With HSE06+D3, we obtain for ordered TiSe<sub>0.5</sub>S<sub>2.5</sub> (space group #6) an energy of mixing from TiS3 and TiSe3 in the P21/m structure of 4.787 meV/atom. With DFT (LDA), we obtain for ordered TiSe<sub>2.5</sub>S<sub>0.5</sub> (space group #6) (remark: doubtful: it includes the strain energy of another functional's geometry) an energy of mixing from TiS3 and TiSe3 in the P21/m structure of 5.402 meV/atom.